Simulation summary

AgCuAl2O4 [P-6m2, #187], +1% biaxial strain parallel to (0001), zero out-of-plane strain | PET-OMAD-S (machine-learned potential) | elastic strain energy: 2.391 meV per atom | average in-plane stress (tensile positive): 3.580 GPa
MgCuZn2 [Cmmm] | HSE06 (remark: doubtful: it includes the strain energy of another functional's geometry) | E_f: -0.04 eV atom⁻¹
HfSeTe [P3m1], +3.6% uniaxial strain along [11-20] | rVV10 | lowest optical phonon frequency at Γ (imaginary shown as negative): 16.74 cm^-1
ordered Si2.25Ge0.75N4 [P1, #1] | PBEsol | calculated energy band gap: 3.86 eV
Ti4V4C3N [I4mm, #107] | r2SCAN | mean atomic volume: 11.4 Å^3/atom
HfTaCSb [P6_3mc, #186] | AM05 | mean atomic volume: 16.2 Å^3/atom
K2NiF4-type dicalcium silicate, +2% biaxial strain parallel to (100), zero out-of-plane strain | PBE0 | calculated minimum direct band gap: 7.648 eV | elastic strain energy: 10.07 meV per atom | average in-plane stress (tensile positive): 7.206 GPa
Sr4PtPd [P-1] | PBEsol | near-Fermi-level density of states (DOS, window half-width ≈ 0.4 eV): 0.479 states/eV per atom
Y3Ru2Ni [P4/mmm, #123], +2% (110) biaxial strain | HSE06 | calculated energy band gap: 0.00 eV
CuAgCoBr4 [I-4, #82] | r2SCANh | highest spin magnetic moment among all atomic sites: 2.605 μ_B
Co3Si [P6_3/mmc, #194], -2.4% strain applied along the [0001] axis | PET-MAD-S 1.6 (machine-learned potential) | elastic strain energy: 7.359 meV per atom | stress along the uniaxial loading direction (positive for tension): -9.647 GPa
VMo [P4/nmm, #129] | PBEsol | lowest optical phonon frequency at Γ (imaginary shown as negative): 155.9 cm^-1 | phonon contribution to the basal-plane electrical resistivity at 300 K: 5.827 micro-ohm cm | phonon-limited electrical resistivity ρ_c at 300 K: 6.343 micro-ohm cm | electron-phonon coupling constant λ: 0.303 | electronic mean free path at T = 300 K: 11.17 nm